[r2SCAN meta-GGA] amorphous gallium-zinc oxide (1:2 Ga:Zn), H atom (neighbours Ga at 1.57 Å (which has 3 O); nearest O at 2.80 and 2.81 Å) at interstitial H (charge -1; as H on metal; nearest metals Ga at 1.6 Å, Zn at 2.9 Å, Zn at 3.1 Å, Ga at 3.2 Å and Zn at 3.4 Å) (remark: such values missed their lab check, which had only other elements; a learned potential made the glass; usually not the lowest form at this charge): quadrupole coupling C_Q of ²H = 0.073 MHz, field-gradient asymmetry η = 0.03
[PBEsol ΔSCF on r2SCAN+rVV10 geometries] pristine aluminum (111) substrate, surface Al atom (bonded to 6 Al, and to Cl and Ti of the adsorbate; 0.3 Å above the adsorbate-free surface's top heavy atom) beside the adsorbed product of the step TiCl4 → TiCl3* + Cl*, coverage = 0.91/nm2 (remark: its lab check passed, but had no case like this; the product may have lower forms): core-level Al 2p3/2 binding energy (from the Fermi level, calibrated to one measured line) = 73.13 eV, core-level Al 2p3/2 binding-energy shift (relative to the substrate's own line) = 0.48 eV
[PBEsol at r2SCAN's lattice] wurtzite AlN (space group P63mc), B on Al's site next to interstitial N, charge -1, Cs symmetry: bond length N-B (the shortest at the defect) = 1.476 Å
[r2SCAN meta-GGA] amorphous gallium-zinc oxide (2:1 Ga:Zn), O atom (bonded to 2 Ga; to 3 Ga without the defect; 3.73 Å from the defect) at interstitial H (charge -1; as a hydroxyl; nearest metals Zn at 2.3 Å, Ga at 2.4 Å, Ga at 2.5 Å, Zn at 2.6 Å and Ga at 3.3 Å) (remark: not checked against measurements; a learned potential made the glass; it may ionize in a larger cell; metals trap two of the electrons; without the cell's charged background, about 0.2 eV higher per unit of positive charge; with the core hole its sign may differ): initial-state O 1s binding-energy shift (relative to its element's mean in the defect-free film) = -0.53 eV, initial-state O 1s binding-energy shift (relative to the same atom without the defect) = -0.79 eV
[HSE06 on r2SCAN geometries] GaSb (space group F-43m), Si substituting for Sb at the Ga core of a 90° Shockley partial, Burgers vector 1/6⟨112⟩, line along ⟨110⟩, glide plane (111), core structure: glide set, with the double-period reconstruction, one defect per 17.3 Å of line (remark: not checked against measurements; includes the potential of a charged line, which depends on the cell; an electronic state is unsure): transition level above the bulk valence band (+1/-1, at the core) = 0.33 eV
[harmonic transition-state theory on RPBE//rev-vdW-DF2] the reaction Si2Cl6* → 2 SiCl3* on Si/Ti-terminated C54-TiSi2(131) (axes a < b < c) (remark: the path may rise further; only an estimate, as no saddle converged): log10 of the backward rate constant in s⁻¹ (300 °C, per site at unit coverages) = -15.5, log10 of the reaction probability per collision from the gas (300 °C) = -13.4
[r2SCAN+rVV10] BSG oxide with a 4:15 B-to-Si atomic ratio (simulation cell Si30B8O72), reaction Si-O + NH3 → Si-NH2 + H-O of one molecule with one Si-O bond, one representative site, d(Si–O) = 1.61 Å, ∠Si–O–Si = 153°, attacked Si bound to 4 O, leaving O to 2 Si (remark: not checked against measurements; the glass is a bond-switching model; other bonds change too): energy of the molecule beside the bond before it reacts (relative to the free gas and the empty glass) = -0.67 eV
[r2SCAN+rVV10 on r2SCAN geometries] added La atom in a-Si4O5N2, charge state +1, EF at midgap, averaged over the lowest-energy site of each cell (remark: not checked against measurements; a learned potential made the glass): solution energy (against bulk La) = -3.10 eV, solution energy (against a free La atom) = -7.32 eV